Simulation summary

spinel nickel orthogermanate was studied in TASK, where its calculated energy band gap equals 2.21 eV.

UCu2P2 [P-3m1] (+0.75% biaxial strain in the (10-10) plane) was studied in DFT-PBEsol, where its calculated energy band gap equals 0.00 eV.